Simulation summary

HSE06 hybrid DFT gives interstitial P in rhombohedral LaAlO3 (R-3c) (with the pure elements as reservoirs) (remark: a lower state may be missing; an unsure finite-size correction; not checked against measurements) a formation energy with Fermi level at valence band top (charge +5) of -6.05 eV.
LAK on r²SCAN geometries predicts that an O atom (bonded to 1 In, 1 Ga and 1 Zn at 1.84 to 2.14 Å) in amorphous In-Ga-Zn oxide (In:Ga:Zn = 10:1:1) (defect-free, quenched sample 5) (remark: such values missed their lab check; a learned potential made the glass; the sign means little, as η is near 1) has a quadrupole coupling C_Q of ¹⁷O of 3.46 MHz.
r²SCAN molecular dynamics gives a primary knock-on molybdenum atom in molybdenum disulfide (2H, PKA with 6 S neighbours, 150 atoms, T = 0 K, r2SCAN+rVV10 lattice, direction [-0.32 1 -0.68 -0.47], 16° from the closest bond vector, passing 0.7 Å from the S atom 2.3 Å ahead, one run with E_PKA = 22.6 eV) a distance of the struck atom from its site (at 6.38 fs) of 0.42 Å, a distance of the struck atom from its site (at 10 fs) of 0.64 Å, a distance of the struck atom from its site (at 14.11 fs) of 0.86 Å, a distance of the struck atom from its site (at 20.18 fs) of 1.10 Å, a distance of the struck atom from its site (at 30.93 fs) of 1.44 Å and a distance of the struck atom from its site (at 45.97 fs) of 1.90 Å.
G0W0@ωB97X-D3(BJ)//ωB97X-D3(BJ) gives gaseous InMe(OiPr) (name: isopropoxo(methyl)indium) (remark: not checked against measurements) a binding energy of occupied level 1 (counted from the highest, with levels of like energy grouped) of 7.5 eV, a binding energy of occupied level 2 (counted from the highest, with levels of like energy grouped) of 9.3 eV, a binding energy of occupied level 3 (counted from the highest, with levels of like energy grouped) of 9.4 eV, a binding energy of occupied level 4 (counted from the highest, with levels of like energy grouped) of 9.9 eV, a binding energy of occupied level 5 (counted from the highest, with levels of like energy grouped) of 10.8 eV and a binding energy of occupied level 6 (counted from the highest, with levels of like energy grouped) of 11.5 eV.
DFT (PBEsol) predicts that the titanium aluminum carbide Ti2AlC (P63/mmc, hexagonal) (Mₙ₊₁AXₙ structure, (0001) plane sheared along [2-1-10], remaining stresses relaxed to zero) has a true shear stress (at 1.4% shear strain) of 1.62 GPa, a true shear stress (at 3.5% shear strain) of 3.97 GPa, a true shear stress (at 7% shear strain) of 7.39 GPa, a true shear stress (at 10.5% shear strain) of 9.82 GPa, a true shear stress (at 12.2% shear strain) of 10.5 GPa and a true shear stress (at 14% shear strain) of 10.8 GPa.
DD-RSH-CAM predicts that platinum in an interstitial position in ordered Hf0.5Zr0.5O2 (Cmmm, orthorhombic) (remark: a lower state may be missing; spin-orbit coupling matters here, and is left out; less sure for a partly filled d or f shell; the carriers may be the host's own; a charge may not be stable; this method missed its lab check) has a transition level above valence band (-2/-4) of 5.78 eV and a transition level below conduction band (-2/-4) of 0.74 eV.
ωB97M-V/C-PCM//B3LYP-D4 gives the aqueous cleavage of the Si-O bond of Si(OH)3-OSi(CH3)3 (a cluster model of a silylated oxide or low-k film) by F⁻ (3 further explicit waters, etchant at 1 mol/L, associative path) (remark: this method missed its lab check) a Gibbs energy barrier at 25 °C (largest rise from the reactants or any minimum reached first) of 70.9 kJ/mol and a log10 of the Eyring rate per bond in s⁻¹ (25 °C, 1 mol/L of etchant) of 0.4.
r²SCAN+rVV10 gives MoCl5 adsorbed on GaN(0001) with NH2 on 3/4 of the top Ga atoms and NH3 on the remaining 1/4 (non-dissociative adsorption, θ = 0.95 nm⁻²) (remark: the gap nearly closes, so it's sensitive to the cell and method; the slab has an unscreened polarization field) a deformation energy of the surface of 0.02 eV, a deformation energy of the adsorbate of 0.08 eV, an interaction energy of the deformed adsorbate and surface of -0.75 eV, a nonlocal dispersion term of the adsorption energy of -0.41 eV, a zero-point energy change on adsorption of 0.01 eV and a highest harmonic wavenumber of the adsorbate of 458 cm-1.